First-principles data

With HSE06 hybrid DFT, we obtain for C in place of Si close to the boundary between the SiO2 film and the 4H-SiC(1-100) substrate (d = 0.3 Å from interface 1 into a-SiO2, first shell 1 C / 3 O) (remark: one site in one model; a metastable level; includes a wider rearrangement of the stack; involves a charge that breaks a bond of the interface's own; this method missed its lab check) a (-1/-2) charge transition level above the VBM of 4H-SiC of 1.84 eV, an EC − ε(-1/-2) of 4H-SiC of 1.30 eV, a Fermi level above the amorphous SiO2 VBM at which charge states -1 and -2 have equal formation energy of 4.00 eV and an E_CBM(a-SiO2) − ε(-1/-2) of 3.48 eV.
Calculations on a near-interfacial C_i defect in the Al2O3-on-4H-SiC(0001) structure (0.7 Å into the amorphous Al2O3 from interface 1, the Si face, (0001), of 4H-SiC against Al2O3, bonded to 1 C + 3 Si at charge +2, bonded to 4 Si at charge -2) with HISS (remark: one site in one model; includes a wider rearrangement of the stack; the defect moves or rebonds away from this site; not converged with the cell's size; its depth differs with its charge; the same calculation in HSE06 missed its lab check) yield a (+2/-2) charge transition level above the VBM of 4H-SiC of 2.06 eV.